We ran HSE06 band edges on the r²SCAN+rVV10 line-up on a shorted W(110)/t-Hf0.5Zr0.5O2(100) (P42/nmc)/W(110) capacitor (8 cation planes thick, ordered alloy, clamped to the polar phase's lattice, pseudocubic indices, fourfold axis in the plane along the polar phase's long axis, bcc W strained to fit the film, abrupt single-domain model) (remark: this method missed its lab check) and found that its (φ_n,top + φ_n,bottom)/2 is 1.60 eV and its mean VBO of the two electrode interfaces (E_F − E_V) is 4.39 eV.

We ran RPBE on r²SCAN+rVV10 geometries on a wurtzite Al0.67Sc0.33N(0001) capacitor with short-circuited Pt(111) electrodes (8 cation planes thick, ordered alloy with zigzag chains of the rarer cation, at +2% biaxial strain, fcc Pt strained to fit the film, abrupt single-domain model) (remark: the same calculation in HSE06 missed its lab check) and found that its electron Schottky barrier height with polarization pointing away from the interface is 1.40 eV, its electron barrier height for polarization directed toward the interface is 1.50 eV, its hole SBH at the interface on the tail side of the polarization vector is 1.05 eV and its φ_Bp at the interface where P points from the film into the electrode is 0.95 eV.